Calculated properties

formula  space group  case  theory  remark  result
Er2HfS5  Pnma  interstitial H, in the growth that favours it most  r2SCAN with HSE06 band edges  -  formation energy at the VBM for charge state +1 0.32 eV; formation energy at the VBM for charge state -1 3.31 eV
InGa2N3  Cmc21  C_{N}, site 4a at 0 0.19 0.59, in equilibrium with the phases into which the crystal would decompose  r2SCAN with HSE06 band edges  -  defect formation enthalpy with the Fermi energy at midgap 3.28 eV
La3Os2O10  C2/m  (001) surface, ending in O over La, from the bulk band edges  hybrid DFT (HSE06)  -  ionization energy 4.9 eV
MgSe0.622S0.378  F-43m  random alloy  r2SCAN+rVV10  -  mixing enthalpy ΔH_mix 5.2 meV atom⁻¹; mixing enthalpy interaction parameter 0.044 eV per shared site; mass per unit volume 2.88 g/cm³; excess volume relative to Vegard's law -0.1 %
SrRh2F11  I4/mcm  (110) surface, ending in RhF4 over F and, on the other side, ending in 4 F over Rh2F4  DFT (r2SCAN)  -  mean E_surf 0.34 J/m²; average tensile surface stress (τ11 + τ22)/2 0.2 N/m
CaAlO(BO3)  Ccc2  (1 3 0) slab, O-terminated, with O (out of 3 O), CaAl, AlO, O2B, 2 O (out of 3 O), O and CaB beneath  DFT (r2SCAN)  -  occupied surface-state energy referenced to the valence band top 1.32 eV; half the trace of the surface stress tensor (tensile positive) -0.2 N/m
La2Ni2In  Pbam  (1 1 0) slab, In-terminated, with Ni beneath  DFT (r2SCAN)  -  γ_surf 0.9 J/m²
Lu3AlO6  Cmc21  V_{O}, site 8b at 0.16 0.02 0.27  r2SCAN with HSE06 band edges  further charges may be stable  unpaired-spin count for q = +2 0.00; unpaired-spin count for q = +1 1; unpaired-spin count for q = 0 0.00
Cu2In2TeS3  C2  Cu_{In}, in the growth that favours it most  r2SCAN with HSE06 band edges  further charges may be stable  formation energy at the VBM for charge state -2 2.07 eV
C  Fd-3m  Al on C's site next to Be on C's site  hybrid DFT (HSE06)  -  Eb (isolated defects minus complex) for (Al_{C}-Be_{C})• from Al_{C}× + Be_{C}• 5.53 eV; Eb (isolated defects minus complex) for (Al_{C}-Be_{C})× from Al_{C}× + Be_{C}× 5.07 eV; Eb (isolated defects minus complex) for (Al_{C}-Be_{C})′ from Al_{C}′ + Be_{C}× 4.69 eV
Pt5SnSi  P4/mmm  (100) surface, ending in half a plane of Pt2Sn over Pt3Si  DFT (r2SCAN)  -  γ_surf 1.9 J/m²
2H-copper scandium oxide  -  Sc_{Cu}  r2SCAN with HSE06 band edges  further charges may be stable  PL FWHM (300 K, hole capture, initial charge +1) 0.45 eV
low-temperature 4H-strontium manganite  -  (0 0 1) slab, O-terminated, with Mn beneath, from the bulk band edges  r2SCAN+U  -  ionization energy 8.1 eV
NaInGe2O6  C2/c  (1 1 -1) slab, NaO-terminated, with Ge beneath, from the bulk band edges  DFT (r2SCAN)  -  E_vac − E_CBM 4.0 eV
cubic yttrium oxide  Ia-3  N_{O}-Si_{Y} complex  hybrid DFT (HSE06)  -  charge-state transition level (+/0) referenced to the VBM 2.33 eV; charge-state transition level (+/0) under the CBM 3.33 eV; charge-state transition level (0/2-) referenced to the VBM 4.87 eV; charge-state transition level (0/2-) under the CBM 0.79 eV
SrAu2S2  I41/amd  S_{i}, in the growth that favours it most  r2SCAN+rVV10 with HSE06 band edges  further charges may be stable  formation energy at the VBM for charge state 0 1.27 eV; formation energy at the VBM for charge state -1 3.63 eV; formation energy at the VBM for charge state -2 5.35 eV